reaction Si(CH3)3(N(C(CH3)(NCH3))(CH3))* → Me-amd* + Si(CH3)3* on Ru(0001), Me-amd: N,N'-dimethylacetamidinate / r²SCAN+rVV10//rev-vdW-DF2 (remark: the same calculation in rev-vdW-DF2 missed its lab check) / activation barrier from the adsorbed reactant 0.71 eV / energy of the transition state relative to the gas-phase reactant -1.74 eV
CH₃C(O)CHCHCHCHCH* dissociation to CH₂C(O)CHCHCHCHCH* + H* at the (110) surface of molybdenum / RPBE//rev-vdW-DF2 / activation barrier from the adsorbed reactant 0.96 eV